First-principles data

compound & case & theory & remark & mean optical dielectric constant \\
\hline
tetragonal (P42/nmc) Hf0.5Zr0.5O2 with Y on 6.25% of the cation sites and Cl on 3.12% of the anion sites & stress-free, one quasi-random Hf15Zr15Y2O62Cl2 cell & PBEsol & not checked against measurements; the tetragonal cell is distorted, and is tetragonal only on average & 5.30 \\
cation-codoped polar orthorhombic HfO2 containing Y (9.38% of cation sites) and V (9.38% of cation sites) & fully relaxed, single Hf26Y3V3O64 SQS & r2SCAN & not checked against measurements; the polar phase is strongly distorted; the cell is held, and may deform if free & 4.88 \\